First-principles data

r²SCAN with the RPA's correction predicts that a neutral V_N center in NbO-type tungsten mononitride has a RPA-corrected E_f(V_N) of 2.96 eV.
r²SCAN with the RPA's correction gives a neutral V_N center in tetragonal In4AlN5 [I-4] a RPA-corrected E_f(V_N) of 0.79 eV.
r²SCAN with the RPA's correction predicts that a neutral V_N center in monoclinic Ca2PaN3 [C2/c] has a RPA-corrected E_f(V_N) of 4.29 eV.
r²SCAN with the RPA's correction predicts that a neutral N vacancy in CaHfN2 [R-3m] has a RPA-corrected E_f(V_N) of 3.68 eV.
r²SCAN with the RPA's correction gives a neutral V_N center in rhombohedral Zr3ON [R-3] a RPA-corrected E_f(V_N) of 3.45 eV.
r²SCAN with the RPA's correction predicts that a neutral N vacancy in Hf2TaN3 [I4/mmm] has a RPA-corrected E_f(V_N) of 0.86 eV.
r²SCAN with the RPA's correction gives a neutral V_N center in monoclinic Li2ScHfN3 [P21/m] a RPA-corrected E_f(V_N) of 4.42 eV.